Computed values

Br₄In₂NbP₄Ta, two-dimensional crystal by DFT-LDA (remark: doubtful) → CBM depth below vacuum 5.73 eV
Br₂Pb, two-dimensional crystal by BLYP → CBM depth below vacuum 3.94 eV
Ga₂SeTe, two-dimensional crystal, +3% biaxial strain in its plane by r²SCAN (remark: doubtful) → CBM depth below vacuum 4.49 eV
BiSbSnTe₄, two-dimensional crystal, +2% uniaxial strain in its plane, at right angles to a shortest lattice vector by DFT-LDA → CBM depth below vacuum 4.80 eV
Hf₂S₃Se, two-dimensional crystal by r²SCAN → CBM depth below vacuum 5.02 eV
InCl3, sheet by GGA-PBEsol → CBM depth below vacuum 4.15 eV
GaInS₂, two-dimensional crystal, -0.5% uniaxial strain along a shortest lattice vector by GGA-PBE → CBM depth below vacuum 4.40 eV
Pb₂SSe, two-dimensional crystal by DFT-LDA (remark: doubtful) → CBM depth below vacuum 3.34 eV
HfSe₂, two-dimensional crystal, +1% biaxial strain in its plane by GGA-PBE → CBM depth below vacuum 5.56 eV
BiS₆Sb₂Sc, two-dimensional crystal by r²SCAN (remark: doubtful) → CBM depth below vacuum 5.04 eV
BrI₇Pb₂Sn₂, two-dimensional crystal, +2% biaxial strain in its plane by DFT-LDA (remark: doubtful) → CBM depth below vacuum 4.56 eV
CaCl2, sheet, +3% uniaxial strain in its plane, at right angles to a shortest lattice vector by DFT-LDA → CBM depth below vacuum 2.63 eV
GeS₂Se₂Si, two-dimensional crystal by MS2 → CBM depth below vacuum 5.82 eV
O₄PbSn₃, two-dimensional crystal, +2.4% uniaxial strain along a shortest lattice vector by GGA-PBE (remark: doubtful) → CBM depth below vacuum 2.12 eV
SSeW, two-dimensional crystal by PBE0@PBE (remark: doubtful) → CBM depth below vacuum 2.62 eV
Bi2Te3, sheet, -1% biaxial strain in its plane by HSE06@PBE → CBM depth below vacuum 4.17 eV